As2 Be1 Si1(001) slab (space group P21)
functional: r²SCAN
IP: 5.3 eV